{"compound": "La₂Cd₃Sn₃ intermetallic", "space_group": "R3̄m", "method": "DFT-PBEsol", "calculated density [g cm⁻³]": 7.88, "total DOS at the Fermi energy [per eV per atom]": 0.43}
{"compound": "lanthanum copper titanium oxide (La₂CuTiO₆)", "space_group": "P2₁/c", "method": "DFT (r2SCAN)", "calculated density [g cm⁻³]": 6.54, "energy relative to competing phases [meV per atom]": 26, "cohesive energy [eV/atom]": 6.42}